Formula	Case	Functional	Remark	Result
H-covered Si(111) with one adatom bound to each topmost Si	etch step (*Si)3Si• + CF3I(g) → (*Si)3SiI + CF3(g) (the dangling bond taking I from CF3I), 1.15 nm² slab model	transition-state theory on r²SCAN+rVV10	this method missed its lab check on barriers; a barrierless path may exist; semilocal DFT tends to lower or remove radicals' barriers	log10 of the rate of passage through the TS in s⁻¹ per free site from the gas-phase reactant at 1 Torr and 25 °C 1.7; log10 of the rate of passage through the TS in s⁻¹ per free site from the gas-phase reactant at 1 Torr and 250 °C 1.7; log10 of the rate of passage through the TS in s⁻¹ per free site from the gas-phase reactant at 1 Torr and 600 °C 1.9; log10 of the rate constant in s⁻¹ for reaction from the adsorbed state at 25 °C 8.5; log10 of the rate constant in s⁻¹ for reaction from the adsorbed state at 250 °C 10.3; log10 of the rate constant in s⁻¹ for reaction from the adsorbed state at 600 °C 11.3
amorphous SiO2 with a surface OH density of 4.1 nm⁻²	etch step (*O)3SiF + SF4(g) → (*O)2SiF2 + *OSF3 (SF4 breaking the Si-O back bond), Si site with initial bond lengths Si-F 1.58 Å and Si-O 1.60, 1.61, 1.63 Å, breaking the 1.60 Å bond, 1.45 nm² cell	transition-state theory on r²SCAN+rVV10	this method missed its lab check on barriers; one patch of a glass that a learned potential made; one site of one small amorphous model; the reference surface relaxed to a lower form; the surface is metastable, as it has a lower form	log10 of the rate of passage through the TS in s⁻¹ per free site from the gas-phase reactant at 1 Torr and 25 °C -6.5; log10 of the rate of passage through the TS in s⁻¹ per free site from the gas-phase reactant at 1 Torr and 250 °C -3.5; log10 of the rate of passage through the TS in s⁻¹ per free site from the gas-phase reactant at 1 Torr and 600 °C -1.7; log10 of the rate constant in s⁻¹ for reaction from the adsorbed state at 25 °C -3.7; log10 of the rate constant in s⁻¹ for reaction from the adsorbed state at 250 °C 2.8; log10 of the rate constant in s⁻¹ for reaction from the adsorbed state at 600 °C 6.3
clean Si(001)-2×1, with its top layer of Ge	reaction Si2H6(g) → Si2H5* + H* (dissociative adsorption) at the two atoms of one dimer (bare Ge and bare Ge), 2.36 nm² cell	transition-state theory on HSE06-D3(BJ)//r²SCAN+rVV10	r2SCAN+rVV10 missed its lab check on barriers	log rate (base 10, s⁻¹ per free site) with the gas at 1 Torr as the initial state, at 400 °C 2.5; log rate (base 10, s⁻¹ per free site) with the gas at 1 Torr as the initial state, at 600 °C 2.4; log rate (base 10, s⁻¹ per free site) with the gas at 1 Torr as the initial state, at 800 °C 2.3; log rate (base 10, s⁻¹ per free site) with the gas at 1 Torr as the initial state, at 1000 °C 2.3; log10 of the rate constant in s⁻¹ from the adsorbed state at 400 °C 7.8; log10 of the rate constant in s⁻¹ from the adsorbed state at 600 °C 8.8